Formula & Space group & System & Method & Work function [eV] \\
\hline
rhombohedral HfZr$_2$NbN$_4$(11$\bar{2}$0) & R3m & 7.9-Å-thick slab & HSE03 & 3.17 \\
WC-type ZrSe(11$\bar{2}$0) & - & 5.3-Å-thick slab & MS-PBEl & 3.52 \\
Mg3Zr4 & P63/m & (0001) surface, 12.4 Å film & DFT (PBEsol) & 4.08 \\
tetragonal NiCu$_4$Al$_5$(101) & P4/mmm & 11.6-Å-thick slab & mBEEF & 4.55 \\